V_N near the interfaces of Si<sub>3</sub>N<sub>4</sub> on polar-terminated GaN, d = 6.0 Å into GaN, interface 2: N-polar GaN(000-1)/Si<sub>3</sub>N<sub>4</sub>; HISS (remark: one site in one model; a metastable level in HSE06; the same calculation in HSE06 missed its lab check); transition level above valence band of GaN (+3/+2): 0.73 eV; transition level above valence band of GaN (+2/+1): 0.70 eV
V_N–2H complex near the Al<sub>2</sub>O<sub>3</sub>/GaN(0001) interface, d = 6.2 Å into GaN, interface 2: N-polar GaN(000-1)/Al<sub>2</sub>O<sub>3</sub>; hybrid DFT (HSE06) (remark: one site in one model; a metastable level; the passivant doesn't stay bonded at the defect; this method missed its lab check); transition level above valence band of GaN (+3/+2): 1.73 eV
H_i near the SiO<sub>2</sub>/GaN(1-100) interface, site in a-SiO<sub>2</sub> at 0.1 Å from interface no. 1, bound to 1 O in the +1 state and to 1 Si in the -1 state; hybrid DFT (HSE06) (remark: one site in one model; one charge is only metastable; the H stays a proton, with its electrons on the stack's own atoms; its depth differs with its charge; this method missed its lab check); transition level above valence band of GaN (+1/0): 3.47 eV; transition level below conduction band of GaN (+1/0): -0.26 eV; transition level above valence band of amorphous SiO2 (+1/0): 4.37 eV; transition level below conduction band of amorphous SiO2 (+1/0): 3.10 eV
N-vacancy defect near the interface between Al<sub>2</sub>SiO<sub>5</sub> and GaN(0001), d = 1.5 Å into GaN, interface 1: Ga-polar GaN(0001)/Al<sub>2</sub>SiO<sub>5</sub>; hybrid DFT (HSE06) (remark: one site in one model; a metastable level; the defect moves or rebonds away from this site; includes a wider rearrangement of the stack; this method missed its lab check); transition level above valence band of GaN (+3/+2): 2.68 eV; transition level above valence band of GaN (+2/+1): 2.08 eV